Calculated properties

Within transition-state theory on r2SCAN+rVV10, one HCl molecule in TiSi2O6 (amorphous) (remark: not checked against measurements; a learned potential made the glass; may hold only below about 10^5 Pa; for the intact gas, which may also react with the glass; uncertain by an order of magnitude or more; a real film may be far more permeable; in some cells counted from a lower form of the glass) is found to have a log10 of the permeability in mol/(m s Pa) (dilute gas, 25 °C, median over 5 cells) of -39.7. Within transition-state theory on r2SCAN+rVV10, one HF molecule in amorphous GeO2 (remark: not checked against measurements; a learned potential made the glass; uncertain by an order of magnitude or more; a real film may be far more permeable; in some cells a lower path may be missing, or the gas reacts beyond the saddle, or one of the path's saddles is unconfirmed, so the barrier may be too low) is found to have a log10 of the permeability in mol/(m s Pa) (dilute gas, 200 °C, median over 5 cells) of -13.4 and a log10 of the permeability in mol/(m s Pa) (dilute gas, 400 °C, median over 5 cells) of -13.8. One HF molecule in As2Se3 (amorphous) (at one cell's bottleneck, centred 1.81 Å from the nearest atom of the undisturbed glass, closest contact H to Se 2.14 Å) was studied in transition-state theory on r2SCAN+rVV10 (remark: not checked against measurements; a learned potential made the glass; may hold only below about 10^3 Pa; a lower path may be missing; uncertain by an order of magnitude or more; a real film may be far more permeable), where its log10 of the permeability in mol/(m s Pa) (that cell's, dilute gas, 25 °C) equals -19.2. Within transition-state theory on r2SCAN+rVV10, one triplet O2 molecule in borosilicate glass with an atomic ratio B:Si = 4:15 (modeled as Si30B8O72) (at one cell's bottleneck, in a ring of 8 Si and 8 O atoms, centred 1.98 Å from the nearest atom of the undisturbed glass, closest contact O to B 2.60 Å) (remark: not checked against measurements; the glass is a bond-switching model; the search can miss sites where the gas takes an electron or reacts; uncertain by an order of magnitude or more; a real film may be far more permeable) is found to have a log10 of the permeability in mol/(m s Pa) (that cell's, dilute gas, 25 °C) of -22.2, a log10 of the permeability in mol/(m s Pa) (that cell's, dilute gas, 200 °C) of -19.4, a log10 of the permeability in mol/(m s Pa) (that cell's, dilute gas, 400 °C) of -17.9 and a log10 of the permeability in mol/(m s Pa) (that cell's, dilute gas, 900 °C) of -16.2. Within transition-state theory on r2SCAN+rVV10, one H2 molecule in GeSe2 (amorphous) (remark: not checked against measurements; a learned potential made the glass; uncertain by an order of magnitude or more; a real film may be far more permeable) is found to have a log10 of the permeability in mol/(m s Pa) (dilute gas, 25 °C, median over 5 cells) of -19.0, a log10 of the permeability in mol/(m s Pa) (dilute gas, 200 °C, median over 5 cells) of -16.5 and a log10 of the permeability in mol/(m s Pa) (dilute gas, 400 °C, median over 5 cells) of -15.2. Within transition-state theory on r2SCAN+rVV10, one CO2 molecule in GeS2 (amorphous) (at one cell's bottleneck, centred 1.87 Å from the nearest atom of the undisturbed glass, closest contact O to S 2.87 Å) (remark: not checked against measurements; a learned potential made the glass; uncertain by an order of magnitude or more; a real film may be far more permeable) is found to have a log10 of the permeability in mol/(m s Pa) (that cell's, dilute gas, 200 °C) of -20.6 and a log10 of the permeability in mol/(m s Pa) (that cell's, dilute gas, 400 °C) of -19.0.